First-principles data

formula  symmetry  case  theory  result
ordered Ga0.875Al0.125Te  P3m1, No. 156  lattice fixed to that of Ga7AlSe8  r2SCAN+D3(BJ)  lowest optical phonon frequency at Γ (imaginary shown as negative) 20.74 cm⁻¹
Hg2GeSiAs4  I-4, No. 82  -1% axial strain in the [001] direction  SOGGA  lowest optical phonon frequency at Γ (imaginary shown as negative) 21.39 cm⁻¹
W2STe3  P-3m1  -  r2SCAN+rVV10  lowest optical phonon frequency at Γ (imaginary shown as negative) 14.22 cm⁻¹
FrAu3S2  P-3m1, No. 164  lattice fixed to that of FrAg3S2  DFT (r2SCAN)  lowest optical phonon frequency at Γ (imaginary shown as negative) 32.02 cm⁻¹; average electronic part of the relative permittivity 5.252; direction-averaged n(0) 2.292; birefringence Δn (ne − no) -0.625
YRhPdZn  F-43m, No. 216  -  hybrid DFT (HSE06)  lowest optical phonon frequency at Γ (imaginary shown as negative) 118.6 cm⁻¹
LiSr2AgAs2  P-6m2, No. 187  -  DFT (PBEsol)  lowest optical phonon frequency at Γ (imaginary shown as negative) 50.76 cm⁻¹
Au2CuSn  Pm  -  DFT (PBEsol)  lowest optical phonon frequency at Γ (imaginary shown as negative) 36.16 cm⁻¹
BaHfP2O8  P-3m1, No. 164  -  DFT (PBEsol)  lowest optical phonon frequency at Γ (imaginary shown as negative) -52.06 cm⁻¹; average electronic part of the relative permittivity 3.080; direction-averaged n(0) 1.755; birefringence Δn (ne − no) -0.003
PbRuTeO6  P312, No. 149  5 GPa  hybrid DFT (HSE06)  lowest optical phonon frequency at Γ (imaginary shown as negative) 84.97 cm⁻¹
TaZnNi  P63/mmc, No. 194  -  hybrid DFT (HSE06)  lowest optical phonon frequency at Γ (imaginary shown as negative) 85.07 cm⁻¹
ScZn3InO6  R3m, No. 160  4 GPa  DFT (r2SCAN)  lowest optical phonon frequency at Γ (imaginary shown as negative) 54.87 cm⁻¹; average electronic part of the relative permittivity 4.147; direction-averaged n(0) 2.036
InMoO4F  C2/m  at 3 GPa  DFT (r2SCAN)  lowest optical phonon frequency at Γ (imaginary shown as negative) 18.28 cm⁻¹; average electronic part of the relative permittivity 3.235; direction-averaged n(0) 1.798